Calculated properties

[HSE06] LaCuOSe [P4/nmm]: calculated least direct gap = 2.72 eV, calculated band gap with spin-orbit coupling = 2.63 eV; vs experiment: band gap = 2.8 eV (ZrCuSiAs type), band gap = 2.8 eV (direct)
[PBEsol] SrLa2BeN3 [P4/mmm]: energy of formation = -1.09 eV/atom